At the r²SCAN+rVV10 level, CdP₈Te (space group Pc, #7) shows an average volume per atom of 24 Å3/atom. At the DFT-r2SCAN level, SnAuLa (space group P6₃mc, #186) shows an average volume per atom of 29 Å3/atom.